Relaxed structures from a DFT study of Ta on Si's site at the 30° Shockley partial in Si (Fd-3m)

They can include metastable forms and reference structures, such as a clean host or a free molecule. Learned potentials proposed many of the starting structures, and made any amorphous part.

The defect in the dipole's cell (Si575Ta, charge -1), relaxed in r2SCAN:
576
Lattice="20.5541 -18.8822 0.9265 19.5229 18.8822 -0.7957 0 0 15.3992" pbc="T T T"
Si 11.987 6.646 -0.264
Si 11.992 9.024 -0.313
Si 27.571 9.811 -0.268
Si 25.384 6.665 -0.17
Si 25.363 9.015 -0.183
Si 14.225 9.825 -0.212
Si 14.241 12.2 -0.21
Si 16.553 3.531 -0.079
Si 23.227 3.525 -0.058
Si 16.499 5.888 -0.15
Si 23.173 5.878 -0.12
Si 18.724 6.668 -0.121
Si 18.704 9.025 -0.143
Si 20.928 9.806 -0.137
Si 20.936 12.163 -0.114
Si 23.156 12.948 -0.137
Si 16.487 12.965 -0.134
Si 16.535 15.327 -0.076
Si 23.19 15.304 -0.075
Si 21.02 2.74 -0.036
Si 18.782 16.11 -0.037
Si 12.382 -0.414 0.145
Si 18.925 -0.397 0.087
Si 14.555 0.387 0.075
Si 21.133 0.386 0.069
Si 19.056 -2.75 0.188
Si 12.425 -2.782 0.269
Si 25.757 -2.754 0.277
Si 28.092 -6.675 0.421
Si 10.289 -6.039 0.434
Si 10.285 -3.73 0.436
Si 30.33 -5.867 0.531
Si 30.338 -3.488 0.479
Si 8.05 -6.736 0.551
Si 5.876 -2.777 0.667
Si 32.591 -2.701 0.805
Si 5.953 -0.396 0.841
Si 3.789 0.407 0.924
Si 39.496 -0.4 1.024
Si 37.284 0.4 1.043
Si 32.775 -0.341 1.183
Si 4.066 2.761 1.155
Si 6.334 3.526 1.242
Si 6.379 5.89 1.322
Si 33.107 3.614 1.418
Si 33.132 5.95 1.476
Si 8.629 6.641 1.525
Si 28.686 6.745 1.64
Si 28.682 9.075 1.648
Si 10.88 9.826 1.592
Si 9.186 -0.627 1.718
Si 10.954 2.69 1.684
Si 30.898 2.889 1.683
Si 13.138 5.875 1.686
Si 15.354 9.034 1.725
Si 24.253 9.799 1.75
Si 13.179 3.513 1.769
Si 26.541 3.541 1.809
Si 19.842 5.882 1.814
Si 26.499 5.897 1.75
Si 15.367 6.67 1.757
Si 22.06 6.663 1.805
Si 22.036 9.017 1.786
Si 17.586 9.813 1.776
Si 24.251 12.148 1.771
Si 17.6 12.174 1.793
Si 19.831 12.955 1.817
Si 17.681 2.745 1.871
Si 24.342 2.745 1.874
Si 19.897 3.527 1.878
Si 19.879 15.313 1.879
Si 22.107 16.105 1.871
Si 15.604 -0.4 2.048
Si 22.255 -0.402 2.004
Si 28.804 -0.383 1.966
Si 11.248 0.364 2.042
Si 17.809 0.392 2.011
Si 24.449 0.391 1.978
Si 17.954 -16.12 2.077
Si 20.183 -15.325 2.066
Si 20.238 -12.967 2.145
Si 20.181 -3.537 2.124
Si 15.731 -2.753 2.135
Si 22.397 -2.754 2.134
Si 15.821 -12.157 2.197
Si 22.468 -12.183 2.166
Si 15.824 -9.808 2.228
Si 22.488 -9.823 2.2
Si 18.04 -9.026 2.193
Si 18.018 -6.674 2.184
Si 24.711 -6.683 2.234
Si 13.574 -5.904 2.245
Si 20.235 -5.891 2.178
Si 13.531 -3.551 2.196
Si 26.903 -3.533 2.239
Si 30.867 0.617 2.249
Si 24.721 -9.045 2.251
Si 26.942 -5.896 2.315
Si 9.17 -2.887 2.327
Si 29.126 -2.711 2.316
Si 29.204 -9.86 2.412
Si 11.387 -9.06 2.351
Si 11.377 -6.724 2.373
Si 31.454 -6.678 2.479
Si 6.942 -5.962 2.497
Si 6.96 -3.622 2.542
Si 33.697 -5.903 2.646
Si 33.739 -3.537 2.705
Si 7.252 0.36 2.695
Si 36.006 -2.771 2.794
Si 2.706 -0.407 2.833
Si 0.513 0.399 2.865
Si 36.27 -0.412 2.99
Si 34.103 0.393 3.034
Si 7.479 2.701 3.151
Si 34.195 2.767 3.286
Si 32.027 6.72 3.422
Si 9.75 3.427 3.54
Si 9.755 5.817 3.483
Si 11.995 9.018 3.541
Si 29.79 3.721 3.578
Si 29.787 6.029 3.56
Si 11.991 6.64 3.586
Si 14.232 9.808 3.642
Si 27.576 9.823 3.598
Si 14.322 2.734 3.736
Si 27.651 2.767 3.733
Si 16.494 5.888 3.702
Si 23.178 5.885 3.732
Si 18.721 6.668 3.731
Si 25.387 6.68 3.679
Si 18.703 9.026 3.707
Si 25.364 9.029 3.668
Si 20.928 9.809 3.713
Si 14.255 12.175 3.653
Si 20.939 12.167 3.734
Si 16.495 12.952 3.725
Si 23.163 12.951 3.712
Si 21.024 2.744 3.815
Si 16.547 3.529 3.776
Si 23.231 3.532 3.794
Si 16.55 15.311 3.79
Si 23.208 15.309 3.772
Si 18.789 16.105 3.821
Si 18.95 -0.395 3.935
Si 25.519 -0.4 3.937
Si 21.148 0.391 3.921
Si 27.69 0.398 3.872
Si 21.277 -16.118 3.979
Si 16.881 -15.314 4.027
Si 23.519 -15.325 4.013
Si 19.06 -2.749 4.039
Si 14.447 0.385 3.957
Si 16.918 -12.958 4.102
Si 23.578 -12.966 4.093
Si 19.138 -12.173 4.079
Si 19.148 -9.816 4.114
Si 21.372 -9.035 4.122
Si 21.354 -6.678 4.111
Si 16.906 -5.892 4.11
Si 23.58 -5.9 4.143
Si 16.853 -3.54 4.06
Si 23.528 -3.543 4.081
Si 12.419 -2.775 4.127
Si 25.747 -2.748 4.125
Si 12.232 -0.429 4.052
Si 25.82 -12.191 4.163
Si 12.51 -9.832 4.245
Si 25.846 -9.824 4.189
Si 14.715 -9.028 4.163
Si 14.696 -6.679 4.158
Si 28.087 -9.044 4.308
Si 28.094 -6.664 4.264
Si 10.245 -5.913 4.295
Si 10.227 -3.553 4.301
Si 30.339 -3.451 4.3
Si 8.042 -6.717 4.413
Si 30.331 -5.843 4.359
Si 5.914 -2.798 4.51
Si 32.631 -2.74 4.629
Si 6.121 -0.434 4.631
Si 3.909 0.388 4.731
Si 30.929 0.612 4.717
Si 32.993 -0.405 4.937
Si 39.511 -0.409 4.916
Si 37.331 0.398 4.955
Si 4.082 2.752 4.996
Si 6.346 3.515 5.076
Si 33.139 3.613 5.241
Si 6.387 5.883 5.162
Si 33.145 5.95 5.316
Si 30.941 2.859 5.399
Si 8.633 6.641 5.368
Si 10.876 9.839 5.434
Si 10.925 2.677 5.55
Si 13.129 5.864 5.541
Si 28.696 6.726 5.519
Si 28.688 9.061 5.512
Si 13.162 3.497 5.624
Si 26.497 5.907 5.6
Si 15.361 6.664 5.613
Si 15.352 9.029 5.585
Si 22.034 9.019 5.637
Si 17.587 9.808 5.63
Si 24.251 9.799 5.604
Si 24.245 12.147 5.628
Si 28.987 -0.35 5.725
Si 17.69 2.748 5.72
Si 24.347 2.746 5.727
Si 19.907 3.529 5.731
Si 26.541 3.557 5.651
Si 19.845 5.884 5.665
Si 22.062 6.667 5.656
Si 17.605 12.167 5.651
Si 19.836 12.953 5.669
Si 19.887 15.311 5.734
Si 22.117 16.106 5.718
Si 17.831 0.395 5.843
Si 17.967 -16.116 5.929
Si 20.19 -15.318 5.919
Si 15.636 -0.401 5.859
Si 22.248 -0.401 5.871
Si 24.442 0.391 5.856
Si 20.241 -12.96 5.996
Si 15.83 -12.154 6.042
Si 22.47 -12.174 6.018
Si 18.042 -9.025 6.044
Si 18.018 -6.672 6.038
Si 20.235 -5.89 6.03
Si 13.538 -3.556 6.045
Si 20.181 -3.536 5.977
Si 15.736 -2.755 5.978
Si 22.397 -2.754 5.987
Si 11.092 0.346 5.992
Si 15.827 -9.806 6.078
Si 22.491 -9.814 6.05
Si 24.725 -9.034 6.102
Si 24.721 -6.67 6.082
Si 13.579 -5.908 6.088
Si 26.924 -3.509 6.081
Si 11.389 -9.066 6.175
Si 11.381 -6.73 6.174
Si 26.955 -5.878 6.16
Si 29.159 -2.684 6.157
Si 29.204 -9.858 6.257
Si 31.446 -6.66 6.323
Si 9.142 -2.874 6.306
Si 6.933 -5.96 6.362
Si 6.94 -3.623 6.427
Si 33.698 -5.914 6.498
Si 33.745 -3.554 6.558
Si 36.004 -2.772 6.649
Si 2.768 -0.406 6.648
Si 7.085 0.39 6.647
Si 0.574 0.397 6.705
Si 36.224 -0.409 6.863
Si 34.048 0.423 6.886
Si 9.139 -0.621 6.96
Si 7.448 2.72 7.021
Si 34.192 2.777 7.132
Si 9.746 5.827 7.336
Si 32.036 6.716 7.264
Si 9.733 3.438 7.396
Si 29.854 3.552 7.406
Si 29.837 5.909 7.394
Si 11.985 6.648 7.434
Si 11.991 9.029 7.388
Si 27.572 9.812 7.448
Si 25.388 6.671 7.535
Si 25.363 9.019 7.52
Si 14.228 9.818 7.498
Si 14.248 12.189 7.518
Si 14.334 2.734 7.582
Si 27.662 2.781 7.565
Si 16.553 3.534 7.623
Si 16.499 5.89 7.553
Si 23.177 5.885 7.584
Si 18.725 6.67 7.582
Si 18.703 9.027 7.561
Si 20.927 9.808 7.566
Si 20.934 12.165 7.591
Si 23.154 12.948 7.567
Si 16.493 12.957 7.577
Si 16.547 15.316 7.648
Si 23.188 15.305 7.63
Si 25.636 -0.39 7.749
Si 27.837 0.446 7.658
Si 21.034 2.742 7.67
Si 23.245 3.534 7.651
Si 18.791 16.108 7.673
Si 21.289 -16.117 7.827
Si 12.38 -0.414 7.847
Si 18.93 -0.395 7.798
Si 14.552 0.387 7.778
Si 21.14 0.387 7.786
Si 16.884 -15.315 7.875
Si 23.529 -15.326 7.855
Si 23.583 -12.966 7.938
Si 19.14 -12.172 7.93
Si 16.849 -3.536 7.913
Si 23.543 -3.532 7.928
Si 19.058 -2.749 7.892
Si 16.92 -12.958 7.951
Si 25.826 -12.196 8.008
Si 19.152 -9.815 7.964
Si 25.85 -9.826 8.036
Si 14.712 -9.032 8.014
Si 21.376 -9.03 7.973
Si 14.687 -6.682 8.011
Si 21.362 -6.673 7.96
Si 16.899 -5.89 7.962
Si 23.589 -5.891 7.992
Si 12.424 -2.781 7.97
Si 25.768 -2.74 7.971
Si 12.498 -9.82 8.093
Si 28.097 -6.662 8.112
Si 10.288 -6.036 8.137
Si 10.284 -3.727 8.137
Si 28.089 -9.043 8.155
Si 30.332 -5.835 8.214
Si 30.334 -3.439 8.157
Si 8.05 -6.735 8.261
Si 5.873 -2.774 8.371
Si 32.629 -2.76 8.479
Si 5.946 -0.393 8.546
Si 3.78 0.408 8.633
Si 33.028 -0.439 8.791
Si 39.536 -0.405 8.754
Si 37.341 0.396 8.802
Si 4.062 2.762 8.858
Si 6.332 3.527 8.943
Si 6.378 5.892 9.022
Si 33.149 3.587 9.107
Si 33.145 5.931 9.159
Si 8.627 6.646 9.223
Si 30.966 2.797 9.327
Si 28.719 6.688 9.332
Si 28.699 9.036 9.347
Si 10.875 9.841 9.286
Si 9.182 -0.625 9.417
Si 10.951 2.692 9.383
Si 13.136 5.878 9.385
Si 15.352 9.035 9.436
Si 31.044 0.461 9.498
Si 13.175 3.515 9.467
Si 26.585 3.546 9.51
Si 19.844 5.882 9.515
Si 26.515 5.896 9.451
Si 15.365 6.672 9.461
Si 22.061 6.665 9.507
Si 22.036 9.017 9.488
Si 17.585 9.814 9.482
Si 24.253 9.797 9.454
Si 24.252 12.146 9.474
Si 17.598 12.174 9.507
Si 19.829 12.955 9.523
Si 28.906 -0.404 9.607
Si 17.684 2.745 9.57
Si 24.38 2.75 9.579
Si 19.903 3.528 9.578
Si 19.878 15.313 9.591
Si 22.105 16.106 9.578
Si 15.602 -0.401 9.749
Si 22.303 -0.396 9.706
Si 11.244 0.365 9.741
Si 17.808 0.392 9.714
Si 24.519 0.402 9.674
Si 17.965 -16.117 9.781
Si 20.19 -15.321 9.768
Si 20.243 -12.963 9.845
Si 20.192 -3.532 9.825
Si 15.73 -2.755 9.835
Si 22.414 -2.75 9.836
Si 15.83 -12.162 9.893
Si 22.472 -12.179 9.866
Si 15.826 -9.812 9.926
Si 22.492 -9.819 9.899
Si 18.043 -9.026 9.892
Si 18.023 -6.672 9.884
Si 24.718 -6.678 9.931
Si 13.573 -5.907 9.944
Si 20.242 -5.888 9.878
Si 13.531 -3.554 9.895
Si 26.92 -3.531 9.93
Si 11.391 -9.066 10.046
Si 24.725 -9.041 9.95
Si 26.951 -5.893 10.012
Si 9.168 -2.885 10.028
Si 29.147 -2.721 10.039
Si 29.201 -9.854 10.11
Si 11.377 -6.728 10.071
Si 31.445 -6.659 10.177
Si 6.941 -5.959 10.201
Si 6.959 -3.62 10.245
Si 33.686 -5.882 10.362
Si 33.711 -3.512 10.445
Si 7.251 0.364 10.395
Si 35.989 -2.764 10.501
Si 2.707 -0.407 10.552
Si 0.514 0.397 10.599
Si 36.235 -0.406 10.717
Si 34.052 0.382 10.798
Si 7.477 2.703 10.851
Si 34.202 2.758 10.995
Si 32.055 6.706 11.11
Si 9.749 3.43 11.239
Si 9.754 5.822 11.182
Si 11.99 9.028 11.238
Si 29.864 3.63 11.293
Si 29.833 5.967 11.259
Si 11.989 6.647 11.283
Si 14.225 9.822 11.348
Si 27.583 9.806 11.287
Si 14.321 2.735 11.433
Si 16.494 5.886 11.402
Si 23.183 5.882 11.43
Si 18.72 6.667 11.43
Si 25.396 6.668 11.381
Si 18.702 9.025 11.409
Si 25.369 9.018 11.367
Si 20.927 9.808 11.415
Si 14.239 12.194 11.367
Si 20.94 12.166 11.437
Si 23.164 12.95 11.413
Si 16.482 12.965 11.431
Si 21.035 2.743 11.511
Si 27.666 2.76 11.458
Si 16.546 3.527 11.473
Si 23.244 3.528 11.491
Si 16.528 15.327 11.501
Si 23.21 15.308 11.474
Si 18.773 16.108 11.527
Si 18.962 -0.396 11.629
Si 25.583 -0.431 11.644
Si 21.168 0.39 11.614
Si 27.761 0.37 11.6
Si 21.272 -16.117 11.687
Si 16.882 -15.313 11.729
Si 23.515 -15.325 11.717
Si 19.064 -2.75 11.737
Si 12.229 -0.43 11.75
Si 14.443 0.385 11.655
Si 16.921 -12.957 11.803
Si 23.576 -12.966 11.795
Si 19.14 -12.171 11.779
Si 19.151 -9.813 11.814
Si 21.376 -9.032 11.822
Si 21.361 -6.674 11.811
Si 16.907 -5.893 11.809
Si 23.59 -5.897 11.843
Si 16.855 -3.54 11.759
Si 23.546 -3.54 11.783
Si 12.418 -2.776 11.826
Si 25.785 -2.777 11.841
Ta 30.191 1.043 11.796
Si 25.818 -12.192 11.864
Si 12.51 -9.841 11.939
Si 25.845 -9.825 11.89
Si 14.717 -9.033 11.862
Si 14.696 -6.683 11.856
Si 28.083 -9.045 12.009
Si 28.09 -6.668 11.967
Si 10.246 -5.917 11.992
Si 10.226 -3.555 11.999
Si 30.33 -3.47 12.021
Si 8.047 -6.729 12.107
Si 30.322 -5.849 12.068
Si 5.915 -2.795 12.211
Si 32.549 -2.602 12.314
Si 6.127 -0.432 12.333
Si 3.917 0.389 12.437
Si 32.478 -0.176 12.475
Si 39.466 -0.406 12.639
Si 37.266 0.397 12.692
Si 4.082 2.753 12.697
Si 6.346 3.516 12.777
Si 33.155 3.65 12.949
Si 6.387 5.884 12.863
Si 33.155 5.974 13.024
Si 8.633 6.643 13.069
Si 10.876 9.838 13.139
Si 10.925 2.678 13.248
Si 13.127 5.867 13.238
Si 28.705 6.693 13.208
Si 28.694 9.037 13.196
Si 31.009 2.859 13.287
Si 13.161 3.499 13.321
Si 26.504 5.884 13.302
Si 15.36 6.664 13.31
Si 15.35 9.028 13.281
Si 22.036 9.015 13.335
Si 17.584 9.81 13.328
Si 24.253 9.794 13.3
Si 24.248 12.143 13.326
Si 17.602 12.17 13.347
Si 17.688 2.745 13.414
Si 24.349 2.74 13.425
Si 19.904 3.527 13.423
Si 26.549 3.531 13.372
Si 19.844 5.882 13.361
Si 22.061 6.662 13.352
Si 19.834 12.954 13.367
Si 19.884 15.312 13.43
Si 22.115 16.106 13.415
Si 17.832 0.392 13.533
Si 17.947 -16.118 13.639
Si 20.176 -15.32 13.625
Si 15.635 -0.402 13.553
Si 22.267 -0.404 13.559
Si 29.136 -0.375 13.613
Si 24.47 0.388 13.551
Si 20.234 -12.963 13.699
Si 22.465 -12.176 13.719
Si 15.839 -12.141 13.744
Si 18.047 -9.019 13.744
Si 18.022 -6.668 13.737
Si 20.239 -5.889 13.729
Si 13.537 -3.559 13.743
Si 20.185 -3.535 13.674
Si 15.735 -2.756 13.675
Si 22.403 -2.756 13.686
Si 11.094 0.346 13.691
Si 15.832 -9.797 13.779
Si 22.49 -9.816 13.751
Si 24.724 -9.036 13.803
Si 24.723 -6.673 13.786
Si 13.578 -5.911 13.785
Si 26.946 -3.518 13.805
Si 11.39 -9.074 13.871
Si 11.38 -6.736 13.87
Si 26.958 -5.886 13.871
Si 29.186 -2.711 13.906
Si 29.203 -9.858 13.959
Si 31.439 -6.665 14.025
Si 9.144 -2.876 14.005
Si 6.936 -5.963 14.053
Si 6.943 -3.625 14.122
Si 33.667 -5.854 14.192
Si 33.683 -3.467 14.238
Si 35.954 -2.742 14.345
Si 2.765 -0.406 14.345
Si 7.094 0.391 14.346
Si 0.569 0.397 14.399
Si 36.008 -0.367 14.547
Si 33.741 0.439 14.531
Si 9.144 -0.623 14.66
Si 7.451 2.721 14.72
Si 34.143 2.769 14.853
Si 9.748 5.826 15.036
Si 32.028 6.725 14.973
Si 9.736 3.439 15.096
Si 29.815 3.615 15.15
Si 29.815 5.951 15.127
Si 14.334 2.734 15.279
Si 27.652 2.748 15.292
Si 27.783 0.391 15.37
Si 21.285 -16.118 15.527
Si 25.59 -0.405 15.483
Si 16.851 -15.325 15.584
Si 23.526 -15.327 15.556
Si 23.581 -12.968 15.638
Si 19.128 -12.178 15.632
Si 16.847 -3.536 15.61
Si 23.534 -3.542 15.63
Si 16.906 -12.965 15.655
Si 25.824 -12.199 15.708
Si 19.146 -9.819 15.664
Si 25.847 -9.83 15.737
Si 14.711 -9.029 15.714
Si 21.371 -9.036 15.673
Si 14.686 -6.68 15.71
Si 21.357 -6.678 15.661
Si 16.898 -5.89 15.661
Si 23.583 -5.899 15.693
Si 12.496 -9.814 15.796
Si 28.086 -9.051 15.859
